Computed values

As measured, In2O3 (cubic, Ia-3) has an electron mass of 0.3 m_e. r²SCAN gives trigonal In2O3 (indium(III) oxide) (space group P-3m1, #164) an electron effective mass of 0.18 electron masses.

r²SCAN predicts that rhombohedral NaIO3 (sodium iodate) (space group R3c, #161) has a largest coupling of a longitudinal thickness vibration of 24.4 %, a largest longitudinal piezoelectric strain coefficient of 24.3 pC/N, a largest longitudinal piezoelectric stress coefficient of 1.02 C/m², a largest transverse coefficient e31,f of a clamped film of 0.31 C/m², a largest longitudinal piezoelectric voltage coefficient of 275.5 mV m/N and a largest harvesting figure e31,f²/ε of 1.2 GPa.